According to B3LYP-D4/C-PCM, the Ge–H bond-breaking reaction between the OH⁻ anion and the Ge model cluster Ge(GeH3)(OH)2-H with water as solvent (associative pathway, 3 additional explicit waters, etchant concentration 1 mol/L) (remark: this method missed its lab check; ωB97M-V's barriers for Ge and SiGe are far above those from measured etch rates) has a ΔG at 25 °C from the lower to the upper of the two points defining the ωB97M-V barrier of 111.9 kJ mol⁻¹. At the PBE0-D3(BJ)/SMD//B3LYP-D4 level, the aqueous cleavage of the Sn-N bond of Sn(OH)3-NHSn(OH)3 (a cluster model of the oxidised surface of a nitride of Sn) by F⁻ (3 further explicit waters, etchant at 1 mol/L, a path on which the metal first binds the new group) (remark: this method missed its lab check; includes the metal's uptake of water; the metal may hold too few waters; forms with a further bridge, which can be much lower, were left out) shows a Gibbs free energy of association of the separated reactants into the reactant complex at 25 °C of -75.3 kJ mol⁻¹, a free energy of the Sn–F bond-forming transition state TS1 relative to the isolated reactants at 25 °C of -51.7 kJ mol⁻¹, a G(intermediate) − G(separated reactants) at 25 °C (bond intact, new non-aqua ligand on the metal) of -106.9 kJ mol⁻¹, a Gibbs free energy change ΔG on going from the separated reactants to the second TS (Sn–N scission) at 25 °C of -40.6 kJ mol⁻¹ and a relative free energy of the product complex (PC) at 25 °C, with the sum of the isolated reactants set to zero of -102.5 kJ mol⁻¹. At the HSE06 + one-dimensional multiphonon theory level, Mn on Ga's site in InGaZnO4 (P2/m) (with its cations ordered, net spin 4 μB at charge 0 and 5 μB at charge -1) (remark: from an extrapolated curve; other routes probably dominate; such values missed their lab check badly, and real capture can be far faster) shows a σp (direct multiphonon, 300 K, q = -1) of 1.9e-20 cm², a σp (direct multiphonon, 150 K, q = -1) of 2.3e-21 cm², a σp (direct multiphonon, 450 K, q = -1) of 1.4e-19 cm², a nonradiative hole capture coefficient at room temperature, direct multiphonon emission, for a centre initially in charge state -1 of 1.6e-13 cm³/s and a thermal activation energy of σp near 300 K, hole capture by the defect in charge state -1 of 0.12 eV. According to r2SCAN+rVV10//rev-vdW-DF2, the elementary step C2H2* → 2CH* on the Rh(111) surface (remark: not checked against measurements; the slab's lower magnetic state isn't used) has a reaction energy with each species adsorbed separately of -0.57 eV.